Relaxed structures from a DFT study of an N vacancy near the interface of pseudomorphic Al0.5Ga0.5N on GaN(0001)

They can include metastable forms and reference structures, such as a clean host or a free molecule. Learned potentials proposed many of the starting structures, and made any amorphous part.

A periodic cell (Al40Ga120N159, charge +1), relaxed in HSE06:
319
Lattice="12.7344 0 0 0 11.0283 0 0 0 25.6158" pbc="T T T"
N 0.001 1.84 0.727
N 3.18 1.838 0.683
N 6.367 1.841 0.726
N 9.547 1.838 0.682
N 1.589 4.595 0.683
N 4.776 4.597 0.726
N 7.955 4.595 0.681
N 11.143 4.597 0.726
N 3.184 7.355 0.726
N 6.363 7.353 0.681
N 9.551 7.354 0.726
N 12.731 7.352 0.682
N 1.592 10.112 0.727
N 4.772 10.11 0.682
N 7.959 10.112 0.726
N 11.139 10.109 0.682
Ga 4.769 0.918 1.337
Ga 7.962 0.923 1.349
Ga 11.136 0.917 1.336
Ga 3.177 3.675 1.337
Ga 6.371 3.68 1.349
Ga 9.544 3.675 1.335
Ga 1.585 6.431 1.337
Ga 4.779 6.438 1.349
Ga 7.952 6.432 1.335
Ga 11.146 6.437 1.349
Ga 3.187 9.194 1.35
Ga 6.361 9.189 1.336
Ga 9.554 9.194 1.349
Ga 12.728 9.188 1.336
Ga 1.595 0.923 1.351
Ga 0.003 3.68 1.35
N 1.593 0.922 3.306
N 4.772 0.92 3.297
N 7.96 0.922 3.304
N 11.14 0.92 3.297
N 0.001 3.679 3.305
N 3.181 3.676 3.298
N 6.368 3.679 3.305
N 9.548 3.677 3.296
N 1.589 6.434 3.297
N 4.776 6.436 3.304
N 7.956 6.434 3.295
N 11.143 6.436 3.304
N 3.184 9.193 3.305
N 6.364 9.191 3.296
N 9.552 9.193 3.304
N 12.732 9.191 3.297
Ga 3.184 1.84 3.935
Ga 6.365 1.839 3.93
Ga 9.551 1.84 3.933
Ga 12.732 1.839 3.931
Ga 1.592 4.597 3.934
Ga 4.774 4.596 3.93
Ga 7.959 4.598 3.932
Ga 11.141 4.596 3.93
Ga 0 7.354 3.933
Ga 3.182 7.353 3.93
Ga 6.367 7.354 3.933
Ga 9.549 7.353 3.929
Ga 1.59 10.11 3.931
Ga 4.776 10.112 3.934
Ga 7.957 10.11 3.929
Ga 11.143 10.111 3.933
N 0 1.84 5.893
N 3.184 1.84 5.896
N 6.367 1.84 5.892
N 9.551 1.84 5.893
N 1.592 4.597 5.895
N 4.774 4.597 5.893
N 7.96 4.598 5.892
N 11.142 4.597 5.891
N 0 7.355 5.894
N 3.183 7.354 5.892
N 6.367 7.354 5.892
N 9.55 7.354 5.891
N 1.591 10.112 5.893
N 4.775 10.112 5.895
N 7.959 10.111 5.891
N 11.143 10.111 5.894
Ga 1.591 0.921 6.523
Ga 4.776 0.921 6.522
Ga 7.959 0.92 6.52
Ga 11.142 0.921 6.522
Ga 3.184 3.679 6.522
Ga 6.367 3.678 6.519
Ga 9.551 3.678 6.521
Ga 12.733 3.678 6.521
Ga 1.591 6.436 6.521
Ga 4.775 6.436 6.52
Ga 7.959 6.436 6.52
Ga 11.142 6.435 6.521
Ga -0.001 9.192 6.522
Ga 3.182 9.192 6.521
Ga 6.368 9.192 6.52
Ga 9.55 9.192 6.521
N 1.592 0.921 8.491
N 4.776 0.922 8.487
N 7.96 0.921 8.484
N 11.143 0.921 8.484
N -0.001 3.677 8.486
N 3.184 3.678 8.487
N 6.368 3.679 8.484
N 9.551 3.678 8.482
N 1.592 6.436 8.483
N 4.775 6.437 8.484
N 7.959 6.436 8.481
N 11.142 6.435 8.485
N 0 9.193 8.485
N 3.182 9.192 8.487
N 6.368 9.193 8.482
N 9.551 9.192 8.485
Ga 3.185 1.841 9.108
Ga 6.37 1.841 9.107
Ga 9.552 1.841 9.109
Ga 12.732 1.84 9.112
Ga 1.591 4.6 9.107
Ga 4.777 4.599 9.107
Ga 7.962 4.599 9.108
Ga 11.141 4.597 9.112
Ga 0 7.355 9.11
Ga 3.182 7.353 9.112
Ga 6.37 7.355 9.109
Ga 9.55 7.354 9.112
Ga 1.59 10.109 9.113
Ga 4.777 10.109 9.106
Ga 7.959 10.111 9.112
Ga 11.143 10.112 9.11
N 3.187 1.842 11.086
N 6.369 1.841 11.075
N 9.555 1.842 11.072
N 12.733 1.838 11.084
N 1.593 4.6 11.072
N 4.777 4.599 11.076
N 7.963 4.6 11.07
N 11.141 4.596 11.077
N 0.002 7.355 11.073
N 3.181 7.353 11.078
N 6.37 7.357 11.071
N 9.549 7.353 11.077
N 1.589 10.11 11.084
N 4.778 10.111 11.072
N 7.957 10.11 11.077
N 11.145 10.112 11.073
Ga 1.588 0.919 11.687
Ga 4.786 0.915 11.685
Ga 7.965 0.921 11.696
Ga 11.137 0.918 11.709
Ga -0.001 3.682 11.697
Ga 3.184 3.691 11.686
Ga 6.374 3.683 11.694
Ga 9.549 3.678 11.708
Ga 1.589 6.436 11.709
Ga 4.78 6.441 11.696
Ga 7.958 6.435 11.709
Ga 11.143 6.436 11.698
Ga 3.186 9.191 11.697
Ga 6.368 9.19 11.709
Ga 9.552 9.192 11.698
Ga 12.728 9.188 11.709
N 1.631 0.943 13.684
N 4.752 0.907 13.682
N 7.99 0.939 13.655
N 11.115 0.903 13.683
N 0.032 3.695 13.658
N 3.16 3.666 13.683
N 6.401 3.699 13.653
N 9.522 3.661 13.68
N 1.564 6.413 13.684
N 7.928 6.421 13.681
N 4.806 6.455 13.656
N 11.173 6.453 13.657
N 3.213 9.211 13.658
N 6.333 9.18 13.683
N 9.58 9.211 13.657
N 12.706 9.175 13.684
Al 3.201 1.85 14.12
Al 9.549 1.841 14.257
Ga 12.727 1.847 14.267
Ga 6.384 1.851 14.267
Al 1.587 4.595 14.257
Ga 4.793 4.608 14.268
Al 7.962 4.601 14.258
Ga 11.143 4.6 14.272
Al 12.733 7.349 14.257
Ga 3.187 7.353 14.271
Al 6.367 7.357 14.259
Ga 9.553 7.356 14.272
Ga 1.594 10.101 14.267
Al 4.772 10.108 14.257
Ga 7.962 10.113 14.271
Al 11.139 10.108 14.259
N 9.511 1.823 16.155
N 0.026 1.853 16.23
N 6.386 1.863 16.226
N 1.576 4.547 16.156
N 4.804 4.608 16.227
N 7.926 4.582 16.155
N 11.176 4.608 16.232
N 6.327 7.343 16.157
N 12.707 7.321 16.156
N 3.211 7.373 16.231
N 9.579 7.369 16.232
N 1.617 10.125 16.23
N 4.722 10.122 16.156
N 7.982 10.13 16.231
N 11.108 10.088 16.158
Al 1.478 0.854 16.848
Ga 4.759 0.942 16.799
Al 7.96 0.921 16.8
Ga 11.106 0.907 16.807
Al 0.003 3.68 16.804
Ga 3.195 3.656 16.8
Al 6.379 3.687 16.799
Ga 9.54 3.675 16.804
Ga 1.59 6.422 16.806
Al 4.778 6.443 16.8
Ga 7.948 6.434 16.803
Al 11.144 6.432 16.799
Al 3.187 9.193 16.804
Ga 6.355 9.195 16.804
Al 9.549 9.191 16.799
Ga 12.706 9.164 16.807
N 1.621 0.938 18.693
N 4.73 0.908 18.747
N 7.986 0.941 18.689
N 3.15 3.646 18.747
N 0.031 3.694 18.692
N 6.4 3.698 18.689
N 4.806 6.451 18.689
N 11.174 6.453 18.69
N 3.213 9.209 18.691
N 9.581 9.212 18.691
N 11.107 0.901 18.76
N 9.517 3.659 18.759
N 1.559 6.41 18.758
N 7.924 6.418 18.759
N 6.328 9.176 18.757
N 12.7 9.17 18.76
Al 3.174 1.835 19.34
Ga 6.376 1.849 19.335
Al 9.538 1.837 19.336
Ga 12.725 1.852 19.349
Al 1.58 4.59 19.333
Ga 4.788 4.601 19.336
Al 7.953 4.596 19.334
Ga 11.145 4.603 19.337
Al 12.725 7.343 19.335
Ga 3.191 7.353 19.338
Al 6.359 7.35 19.333
Ga 9.556 7.358 19.336
Ga 1.598 10.097 19.349
Al 4.764 10.104 19.332
Ga 7.964 10.115 19.336
Al 11.131 10.104 19.337
N 3.143 1.817 21.222
N 9.512 1.818 21.223
N 1.557 4.573 21.219
N 7.921 4.576 21.222
N 6.328 7.333 21.221
N 12.698 7.331 21.223
N 4.736 10.093 21.219
N 11.105 10.089 21.224
N 0.028 1.855 21.295
N 6.392 1.856 21.289
N 4.801 4.612 21.289
N 11.171 4.613 21.293
N 3.211 7.371 21.292
N 9.579 7.37 21.292
N 1.619 10.127 21.295
N 7.986 10.128 21.292
Al 1.594 0.922 21.873
Ga 4.762 0.914 21.87
Al 7.961 0.922 21.867
Ga 11.126 0.912 21.871
Al 0.003 3.682 21.87
Ga 3.171 3.67 21.87
Al 6.37 3.68 21.867
Ga 9.537 3.671 21.868
Ga 1.58 6.427 21.868
Al 4.779 6.437 21.867
Ga 7.946 6.429 21.866
Al 11.145 6.437 21.868
Al 3.188 9.194 21.87
Ga 6.354 9.185 21.866
Al 9.553 9.193 21.868
Ga 12.719 9.182 21.871
N 1.625 0.94 23.762
N 4.739 0.901 23.822
N 7.991 0.941 23.759
N 11.106 0.9 23.823
N 0.034 3.697 23.76
N 3.148 3.657 23.822
N 6.4 3.697 23.758
N 9.515 3.658 23.821
N 1.556 6.414 23.821
N 7.923 6.415 23.821
N 4.808 6.454 23.759
N 11.176 6.455 23.759
N 3.217 9.212 23.76
N 6.33 9.172 23.82
N 9.584 9.212 23.759
N 12.698 9.171 23.823
Ga 0.003 1.843 24.395
Al 3.178 1.837 24.403
Ga 6.371 1.843 24.393
Al 9.544 1.837 24.401
Al 1.586 4.594 24.402
Ga 4.779 4.599 24.393
Al 7.953 4.594 24.4
Ga 11.146 4.6 24.393
Ga 3.188 7.356 24.393
Al 6.361 7.351 24.4
Ga 9.554 7.356 24.392
Al 12.729 7.35 24.401
Ga 1.595 10.113 24.395
Al 4.77 10.108 24.402
Ga 7.962 10.114 24.392
Al 11.136 10.108 24.402

A periodic cell (Al40Ga120N159, net moment 1 μB), relaxed in HSE06:
319
Lattice="12.7344 0 0 0 11.0283 0 0 0 25.6158" pbc="T T T"
N 0.001 1.84 0.725
N 3.181 1.838 0.679
N 6.368 1.84 0.724
N 9.548 1.837 0.68
N 1.589 4.595 0.68
N 4.776 4.597 0.724
N 7.956 4.594 0.68
N 11.144 4.597 0.726
N 3.185 7.354 0.725
N 6.364 7.352 0.68
N 9.552 7.354 0.726
N 12.731 7.352 0.681
N 1.593 10.112 0.725
N 4.772 10.109 0.68
N 7.96 10.111 0.724
N 11.14 10.109 0.681
Ga 1.596 0.923 1.347
Ga 4.769 0.917 1.333
Ga 7.963 0.922 1.346
Ga 11.137 0.917 1.333
Ga 0.004 3.68 1.347
Ga 3.178 3.674 1.333
Ga 6.371 3.679 1.346
Ga 9.545 3.674 1.333
Ga 1.586 6.431 1.333
Ga 4.779 6.436 1.346
Ga 7.953 6.431 1.332
Ga 11.147 6.437 1.347
Ga 3.188 9.194 1.347
Ga 6.361 9.188 1.332
Ga 9.555 9.194 1.346
Ga 12.729 9.188 1.333
N 1.593 0.92 3.303
N 4.773 0.918 3.295
N 7.961 0.92 3.303
N 11.141 0.918 3.295
N 0.002 3.677 3.304
N 3.181 3.675 3.295
N 6.368 3.677 3.303
N 9.549 3.675 3.295
N 1.59 6.432 3.295
N 4.777 6.434 3.303
N 7.957 6.432 3.294
N 11.145 6.434 3.304
N 3.185 9.191 3.303
N 6.365 9.189 3.295
N 9.553 9.191 3.303
N 12.732 9.189 3.295
Ga -0.001 1.838 3.931
Ga 3.185 1.839 3.934
Ga 6.366 1.837 3.93
Ga 9.552 1.838 3.934
Ga 1.593 4.596 3.934
Ga 4.774 4.594 3.93
Ga 7.96 4.595 3.933
Ga 11.142 4.594 3.931
Ga 0.001 7.353 3.934
Ga 3.182 7.352 3.931
Ga 6.368 7.352 3.933
Ga 9.55 7.351 3.93
Ga 1.591 10.109 3.931
Ga 4.776 10.11 3.934
Ga 7.958 10.108 3.93
Ga 11.144 10.11 3.934
N 0.001 1.837 5.892
N 3.185 1.837 5.894
N 6.367 1.837 5.891
N 9.553 1.837 5.893
N 1.593 4.594 5.894
N 4.775 4.594 5.891
N 7.96 4.594 5.892
N 11.143 4.594 5.892
N 0.001 7.352 5.894
N 3.183 7.351 5.891
N 6.368 7.351 5.892
N 9.551 7.351 5.89
N 1.592 10.109 5.892
N 4.776 10.108 5.893
N 7.959 10.108 5.89
N 11.144 10.109 5.894
Ga 1.592 0.918 6.526
Ga 4.776 0.918 6.525
Ga 7.96 0.918 6.524
Ga 11.144 0.919 6.527
Ga 0 3.675 6.527
Ga 3.184 3.675 6.526
Ga 6.367 3.675 6.524
Ga 9.552 3.675 6.525
Ga 1.592 6.432 6.526
Ga 4.775 6.432 6.524
Ga 7.96 6.432 6.524
Ga 11.143 6.432 6.525
Ga 0.002 9.19 6.527
Ga 3.183 9.189 6.525
Ga 6.368 9.189 6.524
Ga 9.551 9.189 6.524
N 1.594 0.918 8.488
N 4.777 0.918 8.485
N 7.961 0.917 8.484
N 11.146 0.918 8.486
N 0.001 3.673 8.49
N 3.184 3.674 8.485
N 6.367 3.675 8.485
N 9.552 3.675 8.483
N 1.592 6.431 8.485
N 4.775 6.43 8.485
N 7.96 6.431 8.482
N 11.143 6.432 8.485
N 0.003 9.19 8.486
N 3.183 9.189 8.487
N 6.369 9.187 8.482
N 9.553 9.188 8.484
Ga 0.002 1.835 9.125
Ga 3.186 1.837 9.118
Ga 6.369 1.836 9.116
Ga 9.554 1.837 9.116
Ga 1.595 4.594 9.12
Ga 4.774 4.592 9.12
Ga 7.961 4.594 9.116
Ga 11.142 4.593 9.119
Ga 3.184 7.35 9.119
Ga 6.369 7.349 9.115
Ga 9.55 7.35 9.118
Ga 0.002 7.352 9.117
Ga 1.592 10.11 9.124
Ga 4.778 10.107 9.114
Ga 7.96 10.106 9.117
Ga 11.145 10.108 9.117
N 0.006 1.833 11.091
N 3.191 1.837 11.08
N 6.37 1.835 11.076
N 9.556 1.837 11.073
N 1.597 4.593 11.08
N 4.771 4.589 11.083
N 7.961 4.593 11.073
N 11.14 4.592 11.079
N 3.183 7.349 11.078
N 6.369 7.347 11.072
N 9.549 7.348 11.079
N 0.003 7.354 11.074
N 1.592 10.113 11.089
N 4.781 10.105 11.072
N 7.959 10.104 11.076
N 11.147 10.109 11.075
Ga 1.604 0.923 11.72
Ga 4.782 0.912 11.709
Ga 7.964 0.916 11.704
Ga 11.142 0.915 11.718
Ga 0.001 3.678 11.708
Ga 3.183 3.67 11.723
Ga 6.369 3.674 11.708
Ga 9.548 3.672 11.718
Ga 1.59 6.433 11.717
Ga 4.777 6.43 11.709
Ga 7.957 6.428 11.717
Ga 11.145 6.433 11.707
Ga -0.001 9.189 11.719
Ga 3.188 9.188 11.706
Ga 6.369 9.182 11.714
Ga 9.554 9.188 11.706
N 1.642 0.947 13.704
N 4.757 0.891 13.68
N 7.993 0.93 13.658
N 11.117 0.902 13.685
N 3.151 3.643 13.707
N 0.025 3.695 13.66
N 6.393 3.688 13.661
N 9.517 3.655 13.684
N 1.559 6.418 13.679
N 4.801 6.443 13.663
N 7.929 6.408 13.683
N 11.173 6.452 13.661
N 3.215 9.204 13.659
N 6.344 9.16 13.677
N 9.585 9.205 13.66
N 12.709 9.179 13.686
Al 3.216 1.826 14.28
Ga 6.379 1.835 14.283
Al 9.549 1.834 14.266
Ga 12.733 1.848 14.283
Al 1.577 4.601 14.274
Ga 4.775 4.591 14.294
Al 7.953 4.588 14.268
Ga 11.139 4.598 14.282
Ga 3.183 7.35 14.283
Al 6.365 7.34 14.268
Ga 9.55 7.35 14.28
Al 12.731 7.356 14.268
Ga 1.602 10.107 14.287
Al 4.783 10.087 14.267
Ga 7.963 10.103 14.279
Al 11.142 10.109 14.267
N 6.384 1.84 16.234
N 9.507 1.815 16.161
N 0.015 1.863 16.237
N 1.497 4.644 16.155
N 4.761 4.581 16.246
N 7.907 4.561 16.162
N 11.15 4.615 16.239
N 6.331 7.3 16.162
N 3.202 7.37 16.238
N 9.57 7.365 16.238
N 12.686 7.361 16.163
N 4.774 10.016 16.151
N 7.989 10.115 16.236
N 11.105 10.097 16.162
N 1.63 10.154 16.241
Ga 4.702 0.876 16.734
Al 7.952 0.912 16.801
Ga 11.118 0.914 16.807
Al 1.586 0.955 16.806
Ga 3.068 3.618 16.78
Al 6.343 3.662 16.802
Ga 9.525 3.667 16.806
Al 12.726 3.695 16.802
Al 4.762 6.417 16.802
Ga 7.944 6.41 16.806
Al 11.141 6.442 16.801
Ga 1.565 6.458 16.812
Al 3.198 9.194 16.8
Ga 6.373 9.152 16.809
Al 9.555 9.189 16.802
Ga 12.719 9.203 16.808
N 4.733 0.901 18.735
N 7.99 0.936 18.694
N 1.634 0.951 18.684
N 0.026 3.703 18.696
N 6.394 3.694 18.695
N 4.804 6.453 18.695
N 11.174 6.457 18.696
N 3.216 9.211 18.694
N 9.585 9.21 18.696
N 11.11 0.905 18.765
N 3.141 3.666 18.767
N 9.513 3.657 18.765
N 1.553 6.426 18.771
N 7.925 6.411 18.766
N 6.338 9.166 18.767
N 12.703 9.182 18.766
Al 3.184 1.845 19.325
Ga 6.364 1.838 19.317
Al 9.539 1.836 19.333
Ga 0.005 1.854 19.331
Al 1.579 4.601 19.334
Ga 4.774 4.599 19.325
Al 7.945 4.588 19.333
Ga 11.142 4.604 19.334
Al 6.358 7.345 19.334
Ga 3.189 7.359 19.335
Ga 9.554 7.357 19.335
Al 12.724 7.357 19.336
Ga 1.605 10.117 19.329
Al 4.77 10.109 19.321
Ga 7.966 10.112 19.335
Al 11.135 10.11 19.335
N 3.148 1.82 21.22
N 9.513 1.819 21.226
N 1.552 4.58 21.227
N 7.92 4.575 21.226
N 6.33 7.331 21.227
N 12.695 7.337 21.228
N 4.74 10.092 21.217
N 11.105 10.092 21.227
N 0.03 1.858 21.291
N 6.393 1.855 21.286
N 4.803 4.614 21.292
N 11.169 4.615 21.296
N 3.212 7.373 21.296
N 9.578 7.371 21.296
N 1.622 10.132 21.29
N 7.988 10.127 21.296
Al 1.598 0.926 21.863
Ga 4.764 0.914 21.858
Al 7.96 0.923 21.861
Ga 11.131 0.916 21.862
Al 0.002 3.683 21.864
Ga 3.171 3.673 21.858
Al 6.367 3.678 21.86
Ga 9.537 3.672 21.863
Ga 1.579 6.432 21.863
Al 4.778 6.436 21.864
Ga 7.946 6.427 21.863
Al 11.145 6.439 21.866
Al 3.189 9.197 21.861
Ga 6.354 9.185 21.86
Al 9.554 9.194 21.866
Ga 12.723 9.189 21.863
N 1.626 0.942 23.758
N 4.74 0.9 23.819
N 7.992 0.941 23.758
N 11.108 0.901 23.821
N 0.033 3.698 23.759
N 3.147 3.658 23.819
N 6.4 3.696 23.757
N 9.515 3.658 23.822
N 1.556 6.416 23.822
N 7.923 6.414 23.822
N 4.809 6.454 23.76
N 11.176 6.455 23.761
N 3.218 9.213 23.757
N 6.331 9.172 23.82
N 9.585 9.212 23.761
N 12.7 9.173 23.822
Ga 0.004 1.843 24.388
Al 3.179 1.838 24.395
Ga 6.371 1.842 24.387
Al 9.545 1.837 24.396
Al 1.587 4.595 24.396
Ga 4.779 4.598 24.386
Al 7.953 4.593 24.396
Ga 11.146 4.599 24.388
Ga 3.188 7.357 24.387
Al 6.362 7.351 24.396
Ga 9.554 7.356 24.389
Al 12.729 7.352 24.397
Ga 1.597 10.115 24.388
Al 4.771 10.109 24.395
Ga 7.962 10.114 24.387
Al 11.138 10.109 24.397

A periodic cell (Al40Ga120N159, charge -1), relaxed in HSE06:
319
Lattice="12.7344 0 0 0 11.0283 0 0 0 25.6158" pbc="T T T"
N 3.178 1.84 0.675
N 6.365 1.842 0.721
N 9.544 1.84 0.677
N 12.732 1.842 0.724
N 1.586 4.598 0.677
N 4.774 4.599 0.719
N 7.952 4.597 0.677
N 11.14 4.6 0.726
N 3.182 7.358 0.722
N 6.362 7.355 0.676
N 9.549 7.356 0.724
N 12.728 7.355 0.681
N 1.591 10.114 0.721
N 4.77 10.111 0.676
N 7.957 10.114 0.72
N 11.137 10.111 0.68
Ga 1.594 0.925 1.341
Ga 4.766 0.919 1.326
Ga 7.96 0.924 1.341
Ga 11.134 0.919 1.329
Ga 0.002 3.682 1.342
Ga 3.175 3.676 1.325
Ga 6.367 3.681 1.34
Ga 9.541 3.676 1.329
Ga 1.584 6.433 1.328
Ga 4.777 6.438 1.339
Ga 7.95 6.433 1.327
Ga 11.144 6.439 1.345
Ga 3.185 9.196 1.342
Ga 6.359 9.19 1.327
Ga 9.552 9.196 1.341
Ga 12.727 9.191 1.329
N 1.595 0.92 3.299
N 4.774 0.917 3.29
N 7.962 0.919 3.299
N 11.143 0.917 3.292
N 0.003 3.677 3.3
N 3.182 3.674 3.289
N 6.37 3.677 3.298
N 9.55 3.674 3.292
N 1.591 6.431 3.292
N 4.778 6.433 3.297
N 7.958 6.431 3.29
N 11.146 6.434 3.302
N -0.001 9.188 3.292
N 3.186 9.19 3.3
N 6.366 9.188 3.29
N 9.555 9.191 3.299
Ga 0.001 1.837 3.929
Ga 3.186 1.838 3.93
Ga 6.368 1.837 3.926
Ga 9.554 1.838 3.931
Ga 1.594 4.595 3.932
Ga 4.775 4.594 3.925
Ga 7.961 4.595 3.93
Ga 11.144 4.593 3.93
Ga 3.184 7.35 3.928
Ga 0.003 7.352 3.933
Ga 6.369 7.35 3.929
Ga 9.551 7.351 3.928
Ga 1.592 10.108 3.928
Ga 4.778 10.108 3.93
Ga 7.96 10.107 3.926
Ga 11.146 10.109 3.932
N 0.007 1.835 5.888
N 3.19 1.834 5.888
N 6.374 1.834 5.885
N 9.56 1.834 5.888
N 1.597 4.59 5.89
N 4.779 4.59 5.884
N 7.966 4.591 5.887
N 11.15 4.59 5.89
N 0.007 7.349 5.892
N 3.188 7.346 5.887
N 6.373 7.345 5.886
N 9.557 7.347 5.887
N 1.597 10.106 5.886
N 4.781 10.103 5.887
N 7.966 10.103 5.883
N 11.15 10.106 5.89
Ga 1.598 0.914 6.526
Ga 4.782 0.914 6.522
Ga 7.967 0.913 6.519
Ga 11.152 0.915 6.528
Ga 0.007 3.671 6.531
Ga 3.19 3.672 6.525
Ga 6.372 3.673 6.521
Ga 9.558 3.672 6.525
Ga 1.598 6.427 6.53
Ga 4.78 6.426 6.525
Ga 7.966 6.428 6.524
Ga 11.149 6.428 6.527
Ga 0.008 9.187 6.528
Ga 3.187 9.184 6.523
Ga 6.375 9.183 6.519
Ga 9.558 9.185 6.524
N 1.603 0.912 8.482
N 4.788 0.909 8.476
N 7.976 0.909 8.473
N 11.159 0.913 8.484
N 0.012 3.667 8.491
N 3.193 3.667 8.479
N 6.374 3.673 8.477
N 9.562 3.669 8.48
N 1.601 6.422 8.486
N 4.782 6.421 8.482
N 7.97 6.425 8.479
N 11.153 6.426 8.485
N 0.013 9.184 8.484
N 3.188 9.179 8.478
N 6.381 9.176 8.471
N 9.564 9.181 8.481
Ga 0.016 1.828 9.133
Ga 3.197 1.83 9.119
Ga 6.384 1.832 9.105
Ga 9.566 1.831 9.117
Ga 1.607 4.584 9.132
Ga 4.78 4.583 9.129
Ga 7.969 4.587 9.119
Ga 11.152 4.587 9.125
Ga 0.012 7.346 9.124
Ga 3.192 7.342 9.124
Ga 6.376 7.339 9.118
Ga 9.559 7.343 9.123
Ga 1.603 10.105 9.13
Ga 4.788 10.092 9.103
Ga 7.969 10.099 9.115
Ga 11.156 10.102 9.122
N 4.794 10.077 11.045
N 0.026 1.824 11.094
N 3.211 1.823 11.068
N 6.397 1.833 11.05
N 9.575 1.83 11.068
N 1.615 4.579 11.089
N 4.775 4.574 11.086
N 7.972 4.584 11.071
N 11.153 4.586 11.081
N 0.016 7.349 11.077
N 3.193 7.338 11.079
N 6.377 7.329 11.07
N 9.559 7.34 11.079
N 1.606 10.11 11.089
N 7.971 10.093 11.069
N 11.161 10.101 11.075
Ga 1.631 0.92 11.745
Ga 4.814 0.89 11.673
Ga 7.98 0.908 11.7
Ga 11.16 0.909 11.725
Ga 0.015 3.669 11.72
Ga 6.377 3.665 11.712
Ga 9.559 3.665 11.723
Ga 1.602 6.421 11.728
Ga 4.783 6.413 11.722
Ga 7.967 6.417 11.723
Ga 11.158 6.428 11.716
Ga 0.017 9.186 11.732
Ga 3.199 9.18 11.71
Ga 6.38 9.167 11.712
Ga 9.567 9.182 11.71
Ga 3.196 3.641 11.76
N 4.833 0.841 13.594
N 8.022 0.917 13.645
N 11.135 0.897 13.684
N 1.677 0.951 13.717
N 3.16 3.596 13.739
N 0.033 3.691 13.664
N 6.398 3.681 13.658
N 9.526 3.65 13.686
N 1.568 6.41 13.682
N 4.803 6.421 13.673
N 7.939 6.397 13.684
N 11.184 6.45 13.667
N 6.365 9.132 13.669
N 3.224 9.197 13.657
N 9.6 9.198 13.659
N 12.727 9.182 13.695
Ga 0.023 1.843 14.297
Ga 6.402 1.82 14.27
Al 9.565 1.828 14.27
Al 1.591 4.587 14.296
Ga 4.763 4.559 14.331
Al 7.954 4.577 14.274
Ga 11.149 4.594 14.293
Ga 3.189 7.345 14.293
Al 6.368 7.319 14.276
Ga 9.557 7.345 14.286
Al 0.01 7.357 14.28
Ga 1.623 10.125 14.314
Al 4.806 10.069 14.255
Ga 7.973 10.094 14.277
Al 11.155 10.108 14.273
Al 3.323 1.744 14.352
N 4.79 9.993 16.137
N 6.431 1.846 16.217
N 9.502 1.816 16.161
N 12.689 1.881 16.241
N 7.897 4.562 16.166
N 11.133 4.63 16.247
N 1.453 4.692 16.16
N 6.323 7.28 16.167
N 3.194 7.383 16.246
N 9.564 7.368 16.241
N 12.681 7.396 16.172
N 7.992 10.108 16.233
N 11.101 10.102 16.167
N 4.712 4.543 16.273
N 1.645 10.225 16.265
Ga 4.669 0.919 16.575
Al 7.953 0.91 16.797
Ga 11.105 0.921 16.81
Al 1.596 1.108 16.842
Al 6.319 3.654 16.797
Ga 9.513 3.667 16.804
Al 12.714 3.708 16.808
Al 4.739 6.391 16.804
Ga 7.938 6.406 16.808
Ga 1.556 6.478 16.818
Al 11.141 6.457 16.804
Ga 6.368 9.143 16.803
Ga 0.003 9.245 16.812
Al 3.2 9.219 16.797
Al 9.556 9.191 16.802
Ga 2.916 3.511 16.85
N 4.695 0.923 18.671
N 7.976 0.939 18.695
N 1.6 0.951 18.733
N 0.013 3.716 18.71
N 6.381 3.702 18.696
N 4.795 6.465 18.7
N 11.164 6.467 18.702
N 3.204 9.221 18.695
N 9.577 9.216 18.7
N 11.091 0.912 18.775
N 3.124 3.709 18.846
N 9.5 3.663 18.768
N 1.54 6.445 18.783
N 7.916 6.417 18.771
N 6.329 9.176 18.765
N 12.69 9.193 18.773
Ga 6.329 1.837 19.282
Al 9.522 1.841 19.332
Al 3.163 1.866 19.314
Ga 12.72 1.863 19.342
Ga 4.761 4.612 19.326
Al 7.931 4.591 19.328
Ga 11.129 4.612 19.333
Ga 3.182 7.372 19.331
Al 6.346 7.355 19.328
Ga 9.544 7.363 19.333
Al 12.713 7.372 19.337
Ga 1.592 10.13 19.329
Al 4.755 10.139 19.285
Ga 7.954 10.119 19.327
Al 11.125 10.12 19.336
Al 1.563 4.624 19.355
N 3.14 1.826 21.225
N 9.501 1.827 21.229
N 7.911 4.581 21.226
N 6.321 7.341 21.226
N 12.683 7.347 21.234
N 4.731 10.106 21.2
N 11.095 10.099 21.232
N 0.013 1.869 21.307
N 6.379 1.859 21.27
N 1.531 4.596 21.251
N 4.801 4.626 21.305
N 11.155 4.624 21.301
N 3.205 7.382 21.3
N 9.568 7.378 21.299
N 1.612 10.135 21.301
N 7.98 10.134 21.294
Ga 4.753 0.923 21.848
Al 7.944 0.931 21.849
Ga 3.162 3.682 21.843
Ga 6.341 9.197 21.845
Al 1.588 0.933 21.854
Ga 11.118 0.923 21.861
Al 6.357 3.681 21.85
Ga 9.525 3.679 21.859
Al 12.721 3.692 21.87
Ga 1.57 6.446 21.864
Al 4.771 6.444 21.861
Ga 7.935 6.434 21.856
Al 11.135 6.447 21.864
Al 3.184 9.207 21.851
Al 9.544 9.201 21.861
Ga 12.715 9.198 21.861
N 1.618 0.947 23.757
N 4.734 0.905 23.817
N 7.984 0.946 23.752
N 11.098 0.905 23.824
N 0.023 3.704 23.767
N 3.141 3.664 23.817
N 6.395 3.699 23.754
N 9.508 3.662 23.823
N 1.55 6.425 23.828
N 7.917 6.419 23.821
N 4.803 6.462 23.761
N 11.169 6.461 23.763
N 3.215 9.22 23.754
N 6.324 9.178 23.814
N 9.578 9.217 23.761
N 12.693 9.179 23.825
Al 3.173 1.844 24.386
Ga 6.363 1.846 24.379
Al 9.537 1.841 24.39
Ga 12.732 1.847 24.383
Al 1.582 4.601 24.389
Ga 4.772 4.602 24.375
Al 7.946 4.597 24.39
Ga 11.137 4.605 24.387
Ga 3.183 7.365 24.381
Al 6.356 7.358 24.389
Ga 9.547 7.361 24.383
Al 12.723 7.358 24.395
Ga 1.592 10.12 24.379
Al 4.766 10.115 24.389
Ga 7.954 10.119 24.377
Al 11.131 10.114 24.393
